First-principles data

## Ag3AlB8 in P6/mmm
PET-OMAD-S (machine-learned potential) results
volume: 9.8 Å³ per atom

## AgSSb in C2/m, at 4.5 GPa
r2SCAN results
volume: 22.0 Å³ per atom